Calculated properties

| crystal | space group | theory | remark | result |
|---|---|---|---|---|
| yttrium zirconium copper oxide Y2Zr2Cu2O | I4/mmm, #139 | DFT (r2SCAN) | the crystal is unstable | exothermicity of the reaction with Mg(s) 0.49 eV per Mg atom |
| Hf2AlN | R-3m | DFT (r2SCAN) | the crystal is unstable | exothermicity of the reaction with Mg(s) 0.01 eV per Mg atom |
| titanium molybdenum nitride Ti3MoN | Pm-3m, #221 | DFT (r2SCAN) | the crystal is unstable | exothermicity of the reaction with Mg(s) 0.04 eV per Mg atom |
| scandium magnesium nitride Sc2Mg2N | P-3m1, #164 | vdW-DF-cx | the crystal is unstable | exothermicity of the reaction with Mg(s) 0.04 eV per Mg atom |
| YMgPt intermetallic | P-62m, #189 | DFT (r2SCAN) | - | exothermicity of the reaction with Mg(s) 0.02 eV per Mg atom; first-step mass gain due to Mg uptake 17.3 % |
| Ho4Pt9Al24 intermetallic | P-1, #2 | DFT (r2SCAN) | - | exothermicity of the reaction with Mg(s) 0.00 eV per Mg atom; first-step mass gain due to Mg uptake 0.0 % |
| zirconium aluminum oxide Zr3AlO | Pm-3m, #221 | DFT (r2SCAN) | the crystal is unstable | exothermicity of the reaction with Mg(s) 3.38 eV per Mg atom |
| thorium magnesium silicide ThMg2Si2 | P4/mmm, #123 | DFT (r2SCAN) | - | exothermicity of the reaction with Mg(s) 0.00 eV per Mg atom; first-step mass gain due to Mg uptake 0.0 % |
| scandium indium oxide Sc6In2O | P-3m1, #164 | DFT (r2SCAN) | - | exothermicity of the reaction with Mg(s) 0.00 eV per Mg atom; first-step mass gain due to Mg uptake 0.0 % |
| L12 ErAl3 | - | DFT (r2SCAN) | - | exothermicity of the reaction with Mg(s) 0.00 eV per Mg atom; first-step mass gain due to Mg uptake 0.0 % |
| Ta6CN2 | P312 | r2SCAN+rVV10 | - | exothermicity of the reaction with Mg(s) 0.00 eV per Mg atom; first-step mass gain due to Mg uptake 0.0 % |
| yttrium cobalt telluride Y3Co2Te2 | P-3m1, #164 | r2SCAN+rVV10 | the crystal is unstable | exothermicity of the reaction with Mg(s) 0.06 eV per Mg atom |